Computed values

According to r2SCAN+D4, MgZn2F6 in P-31m (remark: without LO-TO splitting) has a highest zone-center phonon frequency of 487 cm-1. According to PBEsol, MgPb$_3$Se$_3$Te in R3m, rhombohedral (remark: without LO-TO splitting) has a highest zone-center phonon frequency of 282 cm-1. At the WC level, MgYAlPb$_2$ in P3m1, trigonal (remark: without LO-TO splitting) shows a highest zone-center phonon frequency of 232 cm-1. According to r²SCAN, AuSnBi in F$\bar{4}$3m, cubic (remark: without LO-TO splitting) has a highest zone-center phonon frequency of 88 cm-1. At the PET-MAD-S 1.6 (machine-learned potential) level, PdAg5 in Cmmm (remark: without LO-TO splitting) shows a highest zone-center phonon frequency of 168 cm-1. At the PBEsol level, Cd$_2$HgBe$_2$Se$_5$ in R3m, rhombohedral (remark: without LO-TO splitting) shows a highest zone-center phonon frequency of 533 cm-1. According to PET-MAD-S 1.6 (machine-learned potential), MgCd$_4$S$_5$ in R3m, rhombohedral (under biaxial strain of -1.2% in the (11$\bar{2}$0) plane) (remark: without LO-TO splitting) has a highest zone-center phonon frequency of 381 cm-1. According to PET-OMat-S (machine-learned potential), InAl$_4$Sb$_5$ in R3m, rhombohedral (remark: without LO-TO splitting) has a highest zone-center phonon frequency of 315 cm-1. At the PBEsol level, MgGa$_2$Se$_2$Te$_2$ in C2, monoclinic (remark: without LO-TO splitting) shows a highest zone-center phonon frequency of 266 cm-1. At the PBEsol level, Ir$_3$In$_2$Al in P4/mmm, tetragonal (remark: without LO-TO splitting) shows a highest zone-center phonon frequency of 364 cm-1. According to PBEsol, CeSH in P6$_3$/mmc, hexagonal (fixed CeSeH cell) (remark: without LO-TO splitting) has a highest zone-center phonon frequency of 1069 cm-1. At the r²SCAN level, K$_2$S$_2$O$_5$ in P2$_1$/m, monoclinic (under biaxial strain of -0.75% in the (001) plane) (remark: without LO-TO splitting) shows a highest zone-center phonon frequency of 1180 cm-1.